Simulation summary

Q: What does PBE give for HfZrO4 (HZO) [No. 7]?
A: The cell parameter a is 5.166 Å, the unit-cell edge length b is 5.217 Å, the c-axis length is 5.351 Å and the conventional unit cell angle β is 99.66 °.

Task: estimate the PBE result for InGaAlN3 [No. 8].
Answer: cell parameter a 12.23 Å, unit-cell edge length b 3.293 Å and c-axis length 7.855 Å

Task: estimate the PBE result for WMo3N2 [Imm2].
Answer: cell parameter a 4.210 Å, unit-cell edge length b 4.235 Å, c-axis length 8.222 Å, D_calc 11.32 g/cm³, average nearest-neighbor distance 2.118 Å and minimum distance between any two atoms 2.111 Å

Task: estimate the PBE result for Sr2ZrTiO6 [No. 87].
Answer: cell parameter a 5.683 Å, c-axis length 8.152 Å, D_calc 5.176 g/cm³, average nearest-neighbor distance 2.125 Å and minimum distance between any two atoms 1.983 Å

Q: What does PBE give for As_S (site 4 of 4) in KCrP2S7 [No. 5] (4.76% As substitution)?
A: The cell parameter a is 8.673 Å, the unit-cell edge length b is 9.783 Å, the c-axis length is 6.622 Å, the average nearest-neighbor distance at the doped site is 2.286 Å and the change in average atomic volume is 0.619 %.

Task: estimate the PBE result for dhcp aluminum [No. 194].
Answer: cell parameter a 2.853 Å and c-axis length 9.412 Å

Measurements on Ta2C (P-3m1) find a = 3.094, c = 4.918 Å and a density of 15.05 g/cm³ (Mo2C type, x-ray).
Task: estimate the PBEsol result for anti-CdI2-type tantalum hemicarbide.
Answer: cell parameter a 3.097 Å, c-axis length 4.924 Å, D_calc 15.19 g/cm³, average nearest-neighbor distance 2.180 Å and minimum distance between any two atoms 2.180 Å

Q: What does PBE give for Zr_Sc in ScNb3Re2 [No. 8] (site fraction 1/6)?
A: The cell parameter a is 9.310 Å, the unit-cell edge length b is 5.303 Å, the c-axis length is 5.476 Å, the ⟨dNN⟩ (dopant site, 16-fold coordination) is 3.187 Å and the change in average atomic volume is 0.101 %.